Relaxed structures from a DFT study of vanadium (V, which isn't a vacancy) on Al's site in Al2O3 (R-3c)

They can include metastable forms and reference structures, such as a clean host or a free molecule. Learned potentials proposed many of the starting structures, and made any amorphous part.

A periodic cell (Al75O114V, charge -1, net moment 3 μB), relaxed in r2SCAN:
190
Lattice="4.7594 10.9914 -4.332 7.1392 -9.6175 -4.332 -11.8986 -1.3739 -4.332" pbc="T T T"
O -0.735 -1.487 -11.906
O 1.649 0.112 -11.916
O -0.922 1.376 -11.916
Al -0.001 0 -11.074
Al 0.004 -2.748 -10.587
Al -2.379 1.375 -10.589
Al 2.379 1.374 -10.6
O 3.105 -2.862 -9.753
O -4.022 -1.261 -9.752
O 0.729 -1.264 -9.752
O 5.489 -1.262 -9.752
O -1.458 -0.002 -9.752
O 3.302 -0.001 -9.758
O 0.728 1.262 -9.758
O 5.489 1.263 -9.752
O -1.652 2.863 -9.753
O 3.108 2.86 -9.758
O 0.92 4.122 -9.752
O -1.652 -5.38 -9.743
O -3.839 -4.111 -9.737
O 0.92 -4.125 -9.745
O -1.648 -2.857 -9.746
O -4.024 1.265 -9.747
O -3.838 4.121 -9.747
O -1.653 5.387 -9.745
Al -4.765 -5.486 -8.897
Al -0.001 -5.499 -8.906
Al -2.377 -1.372 -8.903
Al 2.38 -1.372 -8.911
Al 7.136 -1.373 -8.903
Al -4.757 2.746 -8.904
Al 0.001 2.745 -8.911
Al 4.756 2.747 -8.911
Al -2.383 6.872 -8.906
Al -4.757 -8.236 -8.425
Al -2.377 -4.123 -8.422
Al 2.377 -4.122 -8.424
Al -4.762 -0.007 -8.417
Al 0.003 0.003 -8.422
Al 4.754 0.001 -8.422
Al 9.518 0.003 -8.422
Al -2.379 4.123 -8.424
Al 2.381 4.117 -8.422
Al -4.768 8.242 -8.425
O -0.922 -9.62 -7.584
O -3.108 -8.354 -7.584
O -5.494 -6.758 -7.572
O -0.727 -6.76 -7.584
O -3.3 -5.491 -7.574
O 1.459 -5.497 -7.582
O -5.489 -4.239 -7.577
O -0.726 -4.235 -7.582
O 4.023 -4.232 -7.581
O -3.096 -2.641 -7.577
O 1.647 -2.642 -7.585
O 6.409 -2.633 -7.581
O -5.631 -1.406 -7.585
O -0.919 -1.373 -7.582
O 3.842 -1.395 -7.611
O 8.593 -1.361 -7.577
O -3.106 -0.113 -7.581
O 1.654 -0.117 -7.602
O 6.407 -0.109 -7.582
O -5.468 1.493 -7.577
O -0.75 1.491 -7.611
O 4.033 1.491 -7.602
O 8.789 1.488 -7.582
O 1.451 2.747 -7.602
O 6.223 2.747 -7.585
O -3.297 2.753 -7.581
O -5.488 4.012 -7.582
O -0.732 4.016 -7.585
O 4.045 4.025 -7.611
O 8.789 4.012 -7.582
O -7.864 5.609 -7.577
O -3.111 5.606 -7.582
O 1.65 5.603 -7.582
O -5.68 6.865 -7.572
O -0.925 6.867 -7.582
O -3.112 8.131 -7.584
Al -7.141 -6.869 -6.739
Al -2.38 -6.87 -6.742
Al 2.381 -6.869 -6.739
Al -4.746 -2.757 -6.739
Al 0 -2.749 -6.736
Al 4.759 -2.746 -6.741
Al 9.519 -2.732 -6.739
Al -7.129 1.377 -6.74
Al -2.378 1.372 -6.741
Al 2.379 1.374 -6.718
Al 7.139 1.374 -6.736
Al -4.76 5.494 -6.739
Al -0.001 5.496 -6.736
Al 4.757 5.495 -6.741
Al -2.381 9.617 -6.742
Al 2.377 -9.614 -6.255
Al -4.762 -5.499 -6.255
Al 0 -5.498 -6.257
Al 4.757 -5.491 -6.257
Al -7.118 -1.363 -6.257
Al -2.376 -1.374 -6.252
Al 2.381 -1.383 -6.27
Al 7.136 -1.371 -6.252
Al -4.754 2.747 -6.257
Al -9.54 2.761 -6.257
Al -0.009 2.75 -6.27
Al 4.766 2.754 -6.27
Al -2.382 6.87 -6.257
Al 2.378 6.865 -6.252
Al 7.135 6.865 -6.257
O 3.164 0.06 -5.501
O 0.849 1.351 -5.501
O 3.125 2.711 -5.501
O 3.111 -8.132 -5.413
O 0.925 -6.872 -5.421
O 5.675 -6.866 -5.414
O -1.653 -5.607 -5.42
O 3.108 -5.608 -5.415
O 7.855 -5.588 -5.379
O -8.791 -4.018 -5.414
O -4.031 -4.015 -5.414
O 0.727 -4.018 -5.415
O 5.486 -4.008 -5.413
O -1.461 -2.756 -5.42
O 3.299 -2.758 -5.421
O -6.214 -2.749 -5.411
O -8.79 -1.491 -5.418
O -4.022 -1.49 -5.405
O 0.726 -1.498 -5.421
O 5.492 -1.489 -5.414
O -6.387 0.112 -5.379
O -1.656 0.109 -5.414
O -8.593 1.377 -5.418
O -3.835 1.375 -5.413
O 5.693 1.377 -5.421
O -6.404 2.639 -5.414
O -1.659 2.643 -5.421
O -4.031 4.234 -5.415
O 0.719 4.242 -5.421
O 5.498 4.236 -5.421
O -1.464 5.5 -5.415
O 3.302 5.501 -5.414
O 0.722 6.764 -5.42
O 5.487 6.755 -5.413
O 3.099 8.349 -5.405
O 0.917 9.619 -5.414
Al 4.762 -8.243 -4.574
Al -2.38 -4.125 -4.571
Al 2.376 -4.123 -4.572
Al -9.519 0 -4.595
Al -4.749 -0.001 -4.565
Al 0.014 0.002 -4.568
Al 4.75 0.011 -4.568
Al -2.38 4.125 -4.572
Al 2.374 4.108 -4.568
Al 4.753 8.234 -4.565
Al 2.38 -6.872 -4.092
Al -4.763 -2.75 -4.09
Al -0.006 -2.743 -4.085
Al 4.756 -2.743 -4.093
Al -7.134 1.367 -4.093
Al -2.374 1.373 -4.093
V 2.379 1.374 -4.088
Al 0.006 5.497 -4.085
Al 4.755 5.49 -4.093
O -0.782 -1.291 -3.253
O 1.653 5.444 -3.253
O 1.652 -5.392 -3.249
O -0.925 -4.124 -3.249
O 3.838 -4.124 -3.25
O -3.119 -2.869 -3.245
O 1.647 -2.881 -3.245
O -5.485 -1.267 -3.242
O 4.03 -1.27 -3.25
O 1.356 -0.132 -3.201
O -3.306 0.003 -3.245
O 4.195 1.24 -3.201
O -5.486 1.266 -3.24
O -0.736 1.266 -3.25
O -3.111 2.859 -3.25
O 1.587 3.013 -3.201
O -0.94 4.135 -3.245
O 3.844 4.125 -3.25
Al -2.395 -1.382 -2.407
Al 2.377 -1.385 -2.408
Al -0.009 2.755 -2.408
Al -0.002 -0.025 -1.925
O -1.655 -0.115 -1.079
O 0.723 1.487 -1.086
O 0.911 -1.395 -1.047
